DFT results

At the DFT-PBEsol level, marcasite-type FeP2 (Pnnm) (remark: without LO-TO splitting) shows a top zone-centre optical mode of 495 cm-1.

At the DFT-PBE level, Li<sub>2</sub>PbMgP<sub>2</sub>O<sub>8</sub> (P-3) (remark: without LO-TO splitting) shows a top zone-centre optical mode of 1024 cm-1.